When CaMgGa (#62) is calculated with DFT (r2SCAN), the unscreened plasma energy of the conduction electrons is 3.48 eV, the unscreened plasma energy (minimum over polarisation directions) is 3.11 eV, the first (lowest) plasmon energy is 11.81 eV, the −ε$_{1}$/ε$_{2}$ at 633 nm is 0.50, the solar-weighted absorptance of an optically thick sample is 38 % and the visible light transmittance of a 10 nm film is 26 %.